First-principles data

LAK on r2SCAN geometries predicts that an O atom (bonded to 1 In, 1 Ga and 2 Zn; 3.21 Å from the defect) at an O vacancy holding one H (charge +1; as H on metal; the missing O was bonded to 2 In and 1 Ga; nearest metals In at 2.0 Å, In at 2.2 Å, Ga at 2.9 Å, Ga at 3.1 Å and Zn at 3.2 Å) in amorphous InGaZnO4 with a low mass density of 5.53 g cm⁻³ (remark: such values missed their lab check; a learned potential made the glass) has a C_Q (e²qQ/h) of ¹⁷O of -2.47 MHz.